First-principles data

Zr₄PtSi₃ in Pm was studied in DFT-PBE, where its ΔE_f equals -0.9 eV atom⁻¹.
ordered In₀.₅Ga₀.₅As₀.₂₅P₀.₂₅Sb₀.₅ in Pm was studied in PET-OMat-S+D3(BJ) (machine-learned potential), where its ΔE_f equals -0.1 eV atom⁻¹.
ZrNbSi₂ in Pmmm was studied in DFT-PBE (remark: doubtful: it includes the strain energy of another functional's geometry), where its ΔE_f equals -0.4 eV atom⁻¹.
RuNiSi in F4̄3m was studied in DFT-PBEsol, where its ΔE_f equals 0.0 eV atom⁻¹.
Ta2Mo4CN5 in P3m1 was studied in DFT-r2SCAN, where its ΔE_f equals -0.6 eV atom⁻¹.
BiTaO₄ in Cmmm was studied in PBE+rVV10L (remark: doubtful: it includes the strain energy of another functional's geometry), where its ΔE_f equals -2.2 eV atom⁻¹.
Within PET-OMat-S (machine-learned potential), GeSi₅C₅Sn in Cm is found to have a ΔE_f of 0.2 eV atom⁻¹.
Within PET-OMAD-S+D3(BJ) (machine-learned potential), MgSiN₂ in R3m is found to have a ΔE_f of -1.0 eV atom⁻¹.